* Zn3CdSe4 in Cm, at 12 GPa: LDA mean electron mass 0.11 m_e
* NbPb2ScO6 in Amm2: LAK mean electron mass 0.94 m_e
* TiSnPb2O6 in Pmm2: GGA-PBE mean electron mass 0.60 m_e
* TiZrO4 in P2/c, (010) in-plane biaxial strain of +2%: r²SCAN mean electron mass 0.80 m_e
* Zn3MgSe4 in R3m: LDA mean electron mass 0.10 m_e
* FeCsS2 in Immm, +1.5% [010] uniaxial strain: r²SCAN (remark: doubtful) mean electron mass 4.66 m_e
* InBN2 in P-4m2: SCAN mean electron mass 0.18 m_e
* ZrSiO4 in F-43m: r²SCAN mean electron mass 0.66 m_e
* Ba2LiRbCl6 in P4/mmm, at 3 GPa: GGA-PBE mean electron mass 0.60 m_e
* Sc3YLu2O9 in P3m1, +3% (0001) biaxial strain, out-of-plane dimension fixed: MS2 mean electron mass 1.41 m_e
* MgCsI3 in P6_3/mmc: GGA-PBE mean electron mass 0.63 m_e
* Cd3BeO4 in Cm: GGA-PBE (remark: doubtful: the gap is so narrow that the bands may be inverted) mean electron mass 0.11 m_e
* AlGa3As3Sb in Amm2: r²SCAN mean electron mass 0.10 m_e
* Cs2SiCl2F4 in I4/mmm, +1% (110) biaxial strain, out-of-plane dimension fixed: GGA-PBEsol mean electron mass 0.50 m_e
* Re2Se3S, sheet, -0.75% biaxial strain in its plane: GGA-PBE mean electron mass 1.42 m_e
* Zn5Mg3O8 in Pm, +0.75% shear, axes [001] and [010]: PBEsol+D3 (remark: doubtful: the differences between the cells may be largely numerical noise or rounding) mean electron mass 0.24 m_e